Q: What does HSE06 give for the (11-20) surface of Sc2TeSe [P63/mmc] (3.9 Å film)?
A: The density of states within about 0.4 eV of the Fermi energy is 0.566 states/eV per atom.

Task: estimate the r2SCAN+rVV10 result for Mo_Co^0 in Mo2CoNi [I4/mmm] (cell size N_atoms = 32).
Answer: density of states within about 0.4 eV of the Fermi energy 0.692 states/eV per atom, spin polarization near the Fermi level 16.56 % and maximum spin magnetic moment on a single atom 1.458 μ_B